Crystal	Symmetry	Method	Magnetic moment per atom [μ_B/atom]
NiTiF6	R-3	r2SCAN+U	0.0
Tl₂AgGaF₆	C2/m	DFT-r2SCAN	0.0
Rb5K3O4	Pm	DFT-r2SCAN	0.0
Fe₃V₂O₈	P1	r2SCAN+U	0.9